DFT results

rhombohedral perovskite LaGaO<sub>3</sub>, Eu<sub>La</sub>, 25% Eu-doped
functional: r2SCAN meta-GGA
net μ<sub>spin</sub> per cell: 6 Bohr magnetons
highest spin moment of any atom: 6.118 Bohr magnetons

HgZn<sub>4</sub>S<sub>2</sub>Te<sub>3</sub> (R3m), v<sub>S</sub><sup>0</sup> (site 1 of 2), periodic cell with 40 atoms
functional: DFT (PBEsol)
remark: doubtful
net μ<sub>spin</sub> per cell: 0.146 Bohr magnetons
highest spin moment of any atom: 0.011 Bohr magnetons

MgFeBi2O6 (R3), Sc substituting for Mg, 1 in 4
functional: HSE12s
net μ<sub>spin</sub> per cell: 17 Bohr magnetons
highest spin moment of any atom: 4.299 Bohr magnetons

MgGa<sub>2</sub>SnN<sub>4</sub> (I-42m), vanadium-on-tin substitution, 1 in every 4 substituted
functional: DFT (PBEsol)
remark: doubtful: the moment doesn't fit the electron count, so bands are partly filled on this k-mesh
net μ<sub>spin</sub> per cell: 0.900 Bohr magnetons
highest spin moment of any atom: 0.770 Bohr magnetons

Mg2CdZnO4 (I-42m), Ag substituting for Cd, 1 in 8
functional: r2SCAN meta-GGA
net μ<sub>spin</sub> per cell: 1 Bohr magnetons
highest spin moment of any atom: 0.288 Bohr magnetons

Cd2Zn2Se3Te (Pm), P substituting for Se (site 5 of 6), 1 in 12
functional: DFT-LDA
remark: doubtful: the moment doesn't fit the electron count, so bands are partly filled on this k-mesh
net μ<sub>spin</sub> per cell: 0.538 Bohr magnetons
highest spin moment of any atom: 0.223 Bohr magnetons

CuRhF<sub>6</sub> (P-31c), O<sub>F</sub>, 8.33% O-doped
functional: r²SCAN+D3(BJ)
remark: doubtful: the cells may be in different spin or electronic states, so their differences needn't come from the stated change
net μ<sub>spin</sub> per cell: 3 Bohr magnetons
highest spin moment of any atom: 0.900 Bohr magnetons

KAgOsCl<sub>6</sub> (P312), I<sub>Cl</sub>, 1 in every 18 substituted
functional: r2SCAN meta-GGA
net μ<sub>spin</sub> per cell: 6 Bohr magnetons
highest spin moment of any atom: 1.280 Bohr magnetons

Cs<sub>2</sub>NaVF<sub>6</sub> (R-3m), Va<sub>V</sub><sup>0</sup> (site 2 of 2), periodic cell with 40 atoms
functional: r2SCAN meta-GGA
net μ<sub>spin</sub> per cell: 3 Bohr magnetons
highest spin moment of any atom: 1.384 Bohr magnetons

SiO2 (C2/m), Ga substituting for Si (site 2 of 3), 1 in 12
functional: HLE16
net μ<sub>spin</sub> per cell: 1 Bohr magnetons
highest spin moment of any atom: 0.225 Bohr magnetons

chalcopyrite CuBSe<sub>2</sub>, Hf<sub>Cu</sub>, 1 in every 8 substituted
functional: vdW-DF2
net μ<sub>spin</sub> per cell: 1.071 Bohr magnetons
highest spin moment of any atom: 0.454 Bohr magnetons

Ca2MnI6, neutral Mn-on-Ca antisite in a sheet, 36-atom cell
functional: DFT (PBEsol)
net μ<sub>spin</sub> per cell: 25 Bohr magnetons
highest spin moment of any atom: 4.519 Bohr magnetons

Ba<sub>2</sub>WO<sub>5</sub> (Pnma), Au<sub>W</sub>, 1 in every 4 substituted
functional: r2SCAN meta-GGA
net μ<sub>spin</sub> per cell: 1 Bohr magnetons
highest spin moment of any atom: 0.190 Bohr magnetons

ZnMn<sub>3</sub>O<sub>7</sub> (R-3), Ag<sub>Zn</sub>, 1 in every 4 substituted
functional: DFT (PBEsol)
remark: not the ground state
net μ<sub>spin</sub> per cell: 35 Bohr magnetons
highest spin moment of any atom: 2.522 Bohr magnetons

CaThI<sub>6</sub> (R-3), Ca<sub>i</sub><sup>0</sup>, periodic cell with 32 atoms
functional: SCAN
net μ<sub>spin</sub> per cell: 2 Bohr magnetons
highest spin moment of any atom: 0.344 Bohr magnetons

InGaSTe (P-6m2), P<sub>Te</sub>, 1 in every 8 substituted
functional: vdW-DF2
remark: doubtful
net μ<sub>spin</sub> per cell: 0.101 Bohr magnetons
highest spin moment of any atom: 0.007 Bohr magnetons